First-principles data

| formula | method | remark | hopping rate per path for step descent at 25 °C [s⁻¹] | hopping rate per path for step descent at 100 °C [s⁻¹] | hopping rate per path for step descent at 250 °C [s⁻¹] | hopping rate per path for step descent at 400 °C [s⁻¹] |
|---|---|---|---|---|---|---|
| single W atom adsorbed at an A-type, square-microfaceted step of Ir(111) | transition-state theory on r2SCAN+rVV10 | this method missed its lab check on barriers | 2.1e-07 | 0.0015 | 37 | 10000 |
| Ru adatom on Ru(0001) at a B step with a triangular microfacet and Ta at every third edge site | transition-state theory on RPBE with PBEsol's prefactor | the same calculation in r2SCAN+rVV10 missed its lab check on barriers; the added element's arrangement is assumed | 0.032 | 21 | 33000 | 1.9e+06 |